Calculations on skutterudite Ge₃Ir₂Se₃ with DFT-r2SCAN yield a calculated band-gap energy of 0.99 eV. With r2SCAN+rVV10, we obtain for orthorhombic TaAgCs₂S₄ in Fddd, orthorhombic a formation enthalpy of -1.25 eV per atom.